Calculated properties

Within r²SCAN, MgNa2B4N4H20 in I4_1/a, tetragonal is found to have a convex hull distance ΔE_hull of 37 meV/atom, an atomization energy per atom of 3.47 eV atom⁻¹ and a D_calc of 1.17 g/cc.

Within r2SCAN+SOC, C6H12O2 in P-1 is found to have a valence-band spin splitting of 0.00 meV, a spin-splitting parameter α of the valence band of 0.00 eV Å, a spin splitting of the conduction band of 0.00 meV and a spin-splitting parameter α of the conduction band of 0.00 eV Å.

BiNpO6H2 in P-1, triclinic was studied in r²SCAN, where its V/N equals 12.9 Å³/atom.

Ti3GeCN in P-3m1, trigonal was studied in r²SCAN, where its electric field gradient Vzz at N equals -0.19 ×10²¹ V/m², its N-site field-gradient asymmetry parameter equals 0.00, its N quadrupolar coupling magnitude equals 0.093 MHz and its highest nuclear quadrupole resonance frequency of nitrogen equals 0.070 MHz.